First-principles data

crystal & space group & case & theory & remark & result & experiment \\
\hline
GaAl2PAs2 & P3m1 & +1.5% uniaxial strain along [0001], other dimensions held & PBEsol+D3 & - & hole effective mass (harmonic mean over directions) 0.188 mₑ; strain-induced change in total energy 2.296 meV atom⁻¹; σ (uniaxial, tension positive) 2.260 GPa & - \\
CaCs2H2Cl2 & No. 123 & - & PBE+D3(BJ) & - & hole effective mass (harmonic mean over directions) 3.362 mₑ & - \\
SnGe3Si2N8 & Pm & +2.4% uniaxial strain along [100], other dimensions held & DFT (PBEsol) & doubtful & hole effective mass (harmonic mean over directions) 1.655 mₑ; strain-induced change in total energy 5.772 meV atom⁻¹ & - \\
AlIn3O6 & No. 146 & - & DFT (PBE) & - & hole effective mass (harmonic mean over directions) 2.492 mₑ & - \\
Ga3InN4 & No. 156 & - & mBJ & - & hole effective mass (harmonic mean over directions) 0.697 mₑ & - \\
In2AlGa3N6 & No. 157 & under uniaxial strain of -1.5% in the [1-100] direction & mBJ & - & hole effective mass (harmonic mean over directions) 0.597 mₑ & - \\
magnesium zirconate (MgZrO3) & No. 62 & - & DFT (PBEsol) & - & hole effective mass (harmonic mean over directions) 0.864 mₑ & - \\
HFeO2 & No. 2 & - & DFT-LDA & - & hole effective mass (harmonic mean over directions) 1.239 mₑ; largest local magnetic moment (spin contribution) 3.841 Bohr magnetons & HFeO2 (α (goethite), Pnma): ordered moment = 4 μB (for Fe) \\
Pb7S6Se & No. 12 & under uniaxial strain of +2% in the [001] direction & DFT (PBE) & - & hole effective mass (harmonic mean over directions) 0.150 mₑ; strain-induced change in total energy 1.761 meV atom⁻¹; σ (uniaxial, tension positive) 1.071 GPa & - \\
SnGeBi4S8 & C2/m & - & DFT-LDA & doubtful: the gap is so narrow that the bands may be inverted & hole effective mass (harmonic mean over directions) 0.148 mₑ & - \\
CdSnO2 & No. 99 & - & DFT-LDA & - & hole effective mass (harmonic mean over directions) 0.613 mₑ & - \\
Sb2ClBr5 & No. 38 & - & DFT (PBE) & - & hole effective mass (harmonic mean over directions) 1.380 mₑ & - \\
SnAl2GeO6 & R3 & +2.4% biaxial strain in the (0001) plane & PBE+D3(BJ) & - & hole effective mass (harmonic mean over directions) 1.607 mₑ & - \\
Ge3HfTi2O9 & No. 99 & - & RPBE & - & hole effective mass (harmonic mean over directions) 0.793 mₑ & - \\
La2YAlO6 & P3m1 & - & AM05 & - & hole effective mass (harmonic mean over directions) 4.018 mₑ & - \\
Ti3HfO8 & No. 8 & +3.6% biaxial strain parallel to (001), zero out-of-plane strain & GFN1-xTB (tight binding) & doubtful & hole effective mass (harmonic mean over directions) 4.013 mₑ; strain-induced change in total energy 23.95 meV atom⁻¹; mean in-plane normal stress in the tension-positive convention 8.575 GPa & - \\
In2Ca2O5 & No. 15 & - & DFT-LDA & - & hole effective mass (harmonic mean over directions) 0.674 mₑ; energy relative to the Ima2 phase 74.26 meV atom⁻¹ & - \\
Ba2HfPbO6 & P4/mmm & -1.2% uniaxial strain along [001] & r2SCAN meta-GGA & doubtful & hole effective mass (harmonic mean over directions) 0.587 mₑ & - \\
Cs5SeCl3 & P-62m & - & PW91 & doubtful & hole effective mass (harmonic mean over directions) 3.680 mₑ & - \\
MnMg3O4 & No. 221 & +1% (001) biaxial strain & DFT (PBEsol) & doubtful & hole effective mass (harmonic mean over directions) 1.378 mₑ & - \\
SrCaHfZrO6 & F-43m & at 12 GPa & GLLB-SC & doubtful & hole effective mass (harmonic mean over directions) 1.056 mₑ & - \\
ZrSiO4 & Ima2 & at 3 GPa & DFT (PBE) & doubtful & hole effective mass (harmonic mean over directions) 2.632 mₑ & - \\
Ti4Pt3NiGe4 & R3m & +3% biaxial strain in the (0001) plane & r2SCAN meta-GGA & - & hole effective mass (harmonic mean over directions) 0.661 mₑ; strain-induced change in total energy 27.14 meV atom⁻¹; mean in-plane normal stress in the tension-positive convention 8.403 GPa & - \\
W2Ba3O9 & No. 167 & shear strain of +2.25% between the [1-100] and [0001] directions & DFT (PBEsol) & - & hole effective mass (harmonic mean over directions) 3.323 mₑ & - \\